Task: estimate the PBEsol result for SnGe₄C [Imm2, orthorhombic] (under an applied pressure of 3 GPa).
Answer: average DOS within approximately ±0.2 eV of the Fermi level 0.169 states/eV per atom

Task: estimate the PBEsol result for ScTi₅ [P-62m, hexagonal].
Answer: average DOS within approximately ±0.2 eV of the Fermi level 1.004 states/eV per atom, G_Hill 48.65 GPa, E_Hill 126.3 GPa, elastic stiffness coefficient c11 169.3 GPa, elastic stiffness coefficient c12 70.31 GPa and elastic stiffness coefficient c13 69.32 GPa

Q: What does HSE06 give for MgTiGa2 [P4/mmm] (on the lattice of MgZrGa2)?
A: The average DOS within approximately ±0.2 eV of the Fermi level is 0.319 states/eV per atom and the mean Fermi velocity ⟨vF⟩ is 6.130 10⁵ m/s.

Q: What does PBEsol give for RhPd [P4/mmm, tetragonal]?
A: The average DOS within approximately ±0.2 eV of the Fermi level is 1.740 states/eV per atom, the mean Fermi velocity ⟨vF⟩ is 3.475 10⁵ m/s, the ħω_p (directional average) is 7.827 eV, the Drude ħω_p (ab-plane component) is 7.798 eV, the c-axis Drude plasma frequency is 7.886 eV and the directionally averaged resistivity–mean free path product is 3.970 10⁻¹⁶ Ω m².